Simulation summary

With DD-PBE0, we obtain for the O-site Cl dopant in amorphous InGaZnO (In/Ga/Zn = 1/3/2) (Fermi level at Ec, reference states 1/2 Cl2 and 1/2 O2, first shell of the O site before defect formation: Ga 1.79 Å, Zn 1.94 Å, Zn 2.10 Å, In 2.41 Å) (remark: a learned potential made the glass; not checked against measurements; one site in one model; the ion has left its site, so it's more like an interstitial near a neutral vacancy) a defect formation energy, q = -1 of 1.56 eV.

With ωB97M-V//ωB97X-D3(BJ), we obtain for gaseous Rh(Me-amd)2⁻ (anion of: bis(N,N'-dimethylacetamidinato)rhodium) a multiplicity of the most stable spin state of 1.

With DFT (PBEsol), we obtain for Pca2₁ Hf0.5Zr0.5O2 with 12.5% Yb on cation sites, compensated by vacancies on 3.12% of O sites (zero pressure, one Hf14Zr14Yb4O62 SQS) (remark: not checked against measurements) an average high-frequency dielectric constant ε∞ of 5.15.

Calculations on an N atom (bonded to 3 Si at 1.81 to 1.83 Å; 4.4 Å from the defect's centre; 2.0 Å into the amorphous Si3N4 from the interface at the N face (000-1) of GaN) at an N vacancy (charge +1; 5.5 Å into the amorphous Si3N4 from the interface at the Ga face (0001) of GaN) in a stack of Si3N4 on the polar faces of GaN with HSE06 hybrid DFT (remark: one small model of the interface) yield a ground-state intrinsic atomic orbital (IAO) charge on the nitrogen atom of -1.10 e.